compound; symmetry; system; expt.; functional; remark; calculated band gap [eV]
Sc₂Sn₂S₅; -; 2D form; -; DFT-PBEsol; doubtful: the gap is so narrow that the bands may be crossed or inverted; 0.0
SnCdSe₂; P3m1; -; -; DFT-HSE06; -; 1.2
osmium disulfide; Pa3̄; keeping the OsSe₂ lattice; unstrained OsS2 (Pa-3): optical gap 2.0 eV (298 K); DFT-PBEsol; -; 0.0
Pt₂SSeTe₂; P3m1; -; -; optB88-vdW; -; 0.0
C15 NbCr₂; Fd3̄m; (001) plane strained biaxially by +2.4%; -; PBE+SOC; -; 0.0
Cd₂ZnTe₃; Cmc2₁; (010) plane strained biaxially by +1%; -; PBE0@PBE; -; 2.2
InHgO; Cmme; -; -; DFT-PBE; -; 0.0
Pt₄SiHf₃; Pm; -; -; DFT-PBEsol; -; 0.0